Calculated properties

A substitutionally disordered alloy of Co<sub>2</sub>Fe<sub>0.75</sub>Mn<sub>0.25</sub>Al in Fm-3m, no. 225 was studied in r2SCAN meta-GGA, where its mean sizes of spin moments in atomic spheres (Co) equals 1.21 μB, its mean sizes of spin moments in atomic spheres (Fe) equals 2.90 μB, its mean sizes of spin moments in atomic spheres (Mn) equals 3.08 μB and its mean sizes of spin moments in atomic spheres (Al) equals 0.10 μB.
Within HSE06 hybrid DFT, P<sub>In</sub>–S<sub>P</sub> in zinc-blende InP is found to have a binding energy (positive if they attract) (P_In(0) + S_P(+1) → P_In–S_P(+1)) of 1.02 eV.
Within r2SCAN+rVV10, a dilute Te solute in InBi in P4/nmm (remark: it replaces Bi) is found to have a heat of solution at saturation of 0.20 eV and a change of volume of 5.5 Å³ per solute atom.
Within HSE06 hybrid DFT, S vacancy in rock-salt BaS in Fm-3m (remark: further charges may be stable) is found to have a transition level above valence band (+2/+1) of 1.88 eV, a transition level below conduction band (+2/+1) of 1.24 eV, a transition level above valence band (+1/0) of 3.04 eV and a transition level below conduction band (+1/0) of 0.08 eV.